DFT results

| crystal | space group | case | theory | E$_{vac}$ − E$_{VBM}$ [eV] |
|---|---|---|---|---|
| triclinic ordered ReS0.5Se0.5Te | P-1 | two-dimensional structure, 1 layer | r2SCAN | 5.14 |